Within DFT (r2SCAN), 4H-SiC (P63mc) (started as P63mc) is found to have an E − E(R3m) of 0.15 meV/atom.